First-principles data

With anisotropic Eliashberg theory in r2SCAN, we obtain for Zr<sub>4</sub>ScN<sub>5</sub> [I4/m] a superconducting transition temperature from anisotropic Eliashberg theory in r2SCAN, including any correction for spin-orbit coupling of 8.2 K.

With anisotropic Eliashberg theory in r2SCAN, we obtain for Y<sub>8</sub>C<sub>3</sub>O [R-3m] a superconducting transition temperature from anisotropic Eliashberg theory in r2SCAN, including any correction for spin-orbit coupling of 0.0 K.

With anisotropic Eliashberg theory in r2SCAN, we obtain for antiperovskite InLa<sub>3</sub>N a superconducting transition temperature from anisotropic Eliashberg theory in r2SCAN, including any correction for spin-orbit coupling of 0.0 K.

Calculations on RuSmGe [P4/nmm] with anisotropic Eliashberg theory in r2SCAN yield a superconducting transition temperature from anisotropic Eliashberg theory in r2SCAN, including any correction for spin-orbit coupling of 0.7 K.

With anisotropic Eliashberg theory in r2SCAN, we obtain for LaZn5 [P6/mmm] a superconducting transition temperature from anisotropic Eliashberg theory in r2SCAN, including any correction for spin-orbit coupling of 1.5 K.

With anisotropic Eliashberg theory in r2SCAN, we obtain for AlNb<sub>4</sub>C<sub>3</sub> MAX phase a superconducting transition temperature from anisotropic Eliashberg theory in r2SCAN, including any correction for spin-orbit coupling of 0.4 K.

With anisotropic Eliashberg theory in r2SCAN, we obtain for Zr<sub>3</sub>MgN [Pm-3m] a superconducting transition temperature from anisotropic Eliashberg theory in r2SCAN, including any correction for spin-orbit coupling of 0.3 K.

With anisotropic Eliashberg theory in r2SCAN, we obtain for Dy2Pd2In [P4/mbm] a superconducting transition temperature from anisotropic Eliashberg theory in r2SCAN, including any correction for spin-orbit coupling of 0.2 K.

With anisotropic Eliashberg theory in r2SCAN, we obtain for B20 NiSi [P2<sub>1</sub>3] a superconducting transition temperature from anisotropic Eliashberg theory in r2SCAN, including any correction for spin-orbit coupling of 0.0 K.

With anisotropic Eliashberg theory in r2SCAN, we obtain for RhZrSi [Pnma] (spin-orbit: if heavy) a superconducting transition temperature from anisotropic Eliashberg theory in r2SCAN, including any correction for spin-orbit coupling of 2.9 K.

Calculations on Zn<sub>2</sub>YBaGe<sub>2</sub> [P-3m1] (spin-orbit: if heavy) with anisotropic Eliashberg theory in r2SCAN yield a superconducting transition temperature from anisotropic Eliashberg theory in r2SCAN, including any correction for spin-orbit coupling of 2.4 K.

Calculations on Sc2O [I41/amd] with anisotropic Eliashberg theory in r2SCAN yield a superconducting transition temperature from anisotropic Eliashberg theory in r2SCAN, including any correction for spin-orbit coupling of 0.0 K.